PET-MAD-S 1.6+D3(BJ) (machine-learned potential) predicts that a sheet of ScSbSe2Te (two layers, turned 180°, Te over Se) has an interlayer binding energy of the bilayer of 0.241 J/m2.